{"formula": "OV⁰ with C at a back site in 3C-SiC strained by (+1.2%, +0.6%, +1%)", "xc": "ΔSCF r2SCAN", "zero-phonon line [eV]": 1.025}